Crystal, Space group, Case, measured, Functional, Remark, Calculated electronic band gap [eV]
Pd2TeSe3, P21, +0.5% uniaxial strain along [001], -, GGA-PBE, -, 0.0
SnSiO4, #4, -, -, HSE06@PBE, -, 4.3
NaTaN2, #166, (0001)-plane biaxial strain: +3%, -, HSE06@PBE, -, 2.5
SbNbS4, Cm, -, -, LDA, -, 0.0
antipolar orthorhombic HfO2, -, -, HfO2 (phase not stated): band gap 6.07 eV, HSE06@PBE, -, 5.9
In3GaSe2S2, #156, (0001)-plane biaxial strain: +3%, -, HSE, "doubtful: the step to a band edge, which was taken from another method's bands, may not hold here", 0.7
MgCuO2, #99, under an applied pressure of 4 GPa, -, LDA, -, 0.0
W2Se3Te, Pmn21, -, -, HSEsol, -, 1.3